Calculated properties

Task: estimate the ωB97X-D3(BJ) result for the reactant complex (RC) for the ligand-exchange reaction MoH₂Cl₂ + SiH₄ → MoH₃Cl + SiH₃Cl in the gas phase (on the triplet surface).
Answer: d(Mo–Cl) for the bond broken by the reaction 2.27 Å, Mayer bond order (MBO) of the Mo–Cl bond cleaved during the reaction 1.06, d(Si–H) for the bond broken by the reaction 1.55 Å, Mayer bond order (MBO) of the Si–H bond cleaved during the reaction 0.60, Mo–H distance (bond formed in the reaction) 1.85 Å and Mo-H Mayer bond order (bond formed by the reaction) 0.32

Task: estimate the ωB97X-D3(BJ) result for the MoO(OH)₃Cl + H₂O → MoO(OH)₄ + HCl protolysis transition state in the gas phase (along the singlet reaction coordinate).
Answer: d(Mo–Cl) of the breaking bond 3.17 Å, breaking-bond Mo-Cl MBO 0.24, d(H–O) of the breaking bond 1.44 Å, breaking-bond H-O MBO 0.22, Mo-O distance (forming bond) 2.05 Å and forming-bond Mo-O Mayer BO 0.70